First-principles data

Al2B3P4As in R3m, (0001)-plane biaxial strain: -3%; r²SCAN0; theoretical energy band gap 1.28 eV
WCo2Al in Fm-3m; LDA; theoretical energy band gap 0.00 eV
Cr4SiC2P in P-6m2, on the lattice of Nb4SiC2P; r2SCAN; theoretical energy band gap 0.00 eV
Ga2AlN2P in Imm2, (010)-plane biaxial strain: +0.5%; LDA (VWN) (remark: doubtful: the gap is so narrow that the bands may be crossed or inverted); theoretical energy band gap 0.13 eV